DFT results

## clean TiN(100) after replacing N with 3 Cl at 2.8 nm⁻², recoil ejection of Cl from the surface, one trajectory with 5.088 eV imparted along the outward normal to Cl lying 1.02 Å below the uppermost atom and held to the surface by 3 Cl-Ti bonds, 0.71 nm² surface cell at 0 K
r²SCAN molecular dynamics results
remark: the fragment may still share charge with the slab where its flight was stopped
upward displacement of the Cl atom at 9.98 fs: 0.52 Å
upward displacement of the Cl atom at 21.4 fs: 1.05 Å
upward displacement of the Cl atom at 34.53 fs: 1.58 Å
upward displacement of the Cl atom at 47.16 fs: 2.02 Å
upward displacement of the Cl atom at 63.93 fs: 2.52 Å
upward displacement of the Cl atom at 83.58 fs: 3.04 Å